Calculated properties

crystal  space group  system  method  remark  result
RuCp2 adsorbed on bare 4H-SiC(11-20)  -  coverage 0.93 × 10¹⁴ cm⁻², molecular state  r²SCAN+rVV10  partly dissociated, with a bond stretched by over 18%  E_def(surface) 1.03 eV; ΔE_def of the adsorbate 5.76 eV; adsorbate-slab interaction energy, excluding deformation energies -9.97 eV; nonlocal dispersion contribution to the adsorption energy -0.81 eV
the gas-phase dissociative ionization e⁻ + NbCl5(C2H4) → NbCl4(C2H4) + Cl⁺ + 2 e⁻  -  -  B2GP-PLYP-D3(BJ)//ωB97X-D3(BJ)  not checked against measurements  0 K thermochemical threshold energy 15.86 eV
initially unpassivated iridium (100) surface with oxygen adsorbed to an areal density of 20.4 atoms/nm²  -  reaction 1/2 O2(g) → O(surface), lateral cell area of 1.18 nm²  r²SCAN+rVV10  this method missed its lab check; a rebuilt layer, which a real surface needn't reach; r2SCAN+rVV10's magnetism here may be an artefact; this coverage is unstable against its neighbours, or a lower structure was missed  average ΔE of reaction over the coverage range from zero to the present coverage -1.42 eV; ΔEr averaged over the coverage interval starting at 13.6 nm⁻² and ending at this coverage -0.71 eV
zinc-blende GeSi  -  substitutional tungsten impurity at the silicon site, ordered configuration, -1 charge state, spin moment 1 μB, carrier scattering excluded, defect density 1e20 cm⁻³  HSE06 (partly with r²SCAN force constants) + T-matrix and Boltzmann transport  the same calculation in r2SCAN missed its lab check on dopants that give free carriers; leaves out scattering by the defect's spin or reorientation; from a small supercell, whose images affect the defect strongly; the real, disordered material conducts heat much less well; the force constants are rough  mode-averaged phonon scattering rate at 0.5 THz due solely to defect-induced mass disorder 0.047 ns⁻¹; mode-averaged phonon scattering rate at 1 THz due solely to defect-induced mass disorder 1.0 ns⁻¹; mode-averaged phonon scattering rate at 1.5 THz due solely to defect-induced mass disorder 10 ns⁻¹; mode-averaged phonon scattering rate at 2 THz due solely to defect-induced mass disorder 140 ns⁻¹; mode-averaged phonon scattering rate at 3 THz due solely to defect-induced mass disorder 56 ns⁻¹; mode-averaged phonon scattering rate at 4 THz due solely to defect-induced mass disorder 37 ns⁻¹
6-atom Re nucleus on a Cu(111) substrate  -  lowest-energy structure found, unreacted with the surface  r²SCAN+rVV10  this method missed its lab check; a larger cell may hold a lower, longer shape  cluster binding energy per atom vs. separated adatoms on the surface (positive = bound) 2.46 eV; reaction energy for cluster(N) → cluster(N−1) + isolated adatom, all adsorbed 3.27 eV; excess energy per atom relative to the bulk metal 2.37 eV; Eb = (E_slab + n E_atom − E_cluster/slab)/n 5.59 eV; energy required to break up into separate 4- and 2-atom clusters on the surface 3.34 eV; energy required to break up into separate 3- and 3-atom clusters on the surface 3.83 eV
zinc-blende cadmium(II) telluride  -  substitutional germanium impurity at the cadmium site  HSE06  -  zero-phonon line energy E_ZPL for capture of an electron by the defect with charge +1 0.82 eV; reorganization energy for electron capture by the q = +1 defect 0.31 eV; mean phonon energy ħω for electron capture at q = +1 16 meV; HR factor S, lower limit (e⁻ capture, charge state +1) 19.5; configuration-coordinate crossing-point barrier for electron capture by the +1 charge state 0.21 eV; vertical emission energy for radiative electron capture by the +1 state 0.51 eV
the reaction H2* → 2 H* on Ru(0001) precovered with 11.8 F per nm²  -  1.02 nm² cell  RPBE//rev-vdW-DF2  -  intrinsic activation energy of the surface step, from the adsorbed reactant 0.98 eV; activation energy of the reverse reaction from the separately adsorbed products 0.95 eV; transition-state energy relative to the gas-phase reactant 0.99 eV
SiH₃CH₃* → CH₃* + SiH₃* step on a mixed Co/Si-terminated CoSi(100) slab carrying 2.6 co-adsorbed acac per nm²  -  1.56 nm² cell, acac: acetylacetonate  optB88-vdW//rev-vdW-DF2  not checked against measurements  reaction energy at infinite separation of the adsorbed species 0.80 eV
h-boron nitride  -  carbon-carbon pair (C_N–C_N), spin-1/2 center in the +1 charge state, approximate point group C2v, lattice fixed to experiment  r²SCAN on HSE06 geometries  -  total spin-up minus spin-down population of the B atoms 0.10 electrons; total spin-up minus spin-down population of the C atoms 0.56 electrons; total spin-up minus spin-down population of the N atoms 0.34 electrons
interstitial O near the a-Al₂O₃/a-InGa₃Zn₂O₈ interface  -  3.6 Å deep in the a-Al₂O₃ layer measured from interface 1, with bonds to 1 Al and 1 O when charged +1, and to 4 Al when charged -2  r2SCAN  one site in one model; one charge is only metastable; the glass itself may hold the carrier; the same calculation in HSE06 missed its lab check  (+1/0) charge transition level above the VBM of amorphous InGa₃Zn₂O₈ 0.09 eV
TaN  P-6m2  In migration by the vacancy mechanism, on N's site, paired with a vacancy of N  r2SCAN  a structure wasn't relaxed in its final electronic state  net atomic charge of In from Bader analysis, lowest-energy state -0.76 e; local magnetic moment on In in the most stable configuration 0 μ_B; defect relaxation volume in the ground state 20.4 Å3; shortest In-Ta distance in the lowest-energy state 2.41 Å; shortest In-N distance in the lowest-energy state 2.94 Å
PH₃ on the (100) surface of rhodium  -  -  rev-vdW-DF2  -  vibrational zero-point energy change accompanying adsorption 0.09 eV; q_Bader(ads) 0.25 e; work function change upon adsorption at one adsorbate per 1.16 nm² -0.56 eV; wavenumber of the stiffest harmonic adsorbate mode 2336 1/cm
IGZO  R3m  substitutional barium impurity at the indium site  HSE06  not checked against measurements  maximum stable charge state, q_max 1 e
a 5-atom Fe cluster on TiN(111), with a full layer of NH in the places of the next N  -  lowest form found, unreacted with the surface  RPBE  the same calculation in r2SCAN+rVV10 missed its lab check; rests on an intact structure that is metastable against reacting with the surface; its magnetic state differs between methods; an idealized termination  cluster binding energy per atom vs. separated adatoms on the surface (positive = bound) 0.12 eV; reaction energy for cluster(N) → cluster(N−1) + isolated adatom, all adsorbed -0.44 eV; excess energy per atom relative to the bulk metal 1.84 eV; Eb = (E_slab + n E_atom − E_cluster/slab)/n 2.44 eV
amorphous GaZnO_x (Ga/Zn = 2/1)  -  Zn atom (bonded to 4 O at 1.94 to 2.03 Å), pristine, quenched model 5  LAK on r²SCAN geometries  such values missed their lab check; a learned potential made the glass  zinc-67 quadrupolar coupling C_Q 11.0 MHz
boron- and lanthanum-codoped wurtzite AlN, with 12.5% and 12.5% of cation sites occupied, respectively  -  fully relaxed, one Al₃₆B₆La₆N₄₈ SQS, lowest unconstrained polarization switching pathway found for 48 f.u.  r²SCAN+rVV10  not checked against measurements  polarization reversal barrier 32.8 meV per formula unit